With DFT (r2SCAN), we obtain for an O atom (bonded to 2 Ga and 2 Zn; to 2 Ga and 1 Zn without the defect; 2.56 Å from the defect) at an O vacancy holding one H (charge -1; as H on metal; the missing O was bonded to 1 In and 2 Ga; nearest metals Ga at 1.7 Å, Ga at 1.8 Å, In at 2.5 Å, Ga at 3.4 Å and Zn at 3.4 Å) in a-InGaZnO4 obtained at a quenching rate of 270 K ps⁻¹ (remark: such values missed their lab check; a learned potential made the glass; metals trap two of the electrons, and in HSE06 such forms are almost never as stable as charge +1; includes a lasting rearrangement of the glass) a ¹⁷O C_Q of 3.40 MHz and a η (EFG) of 0.49.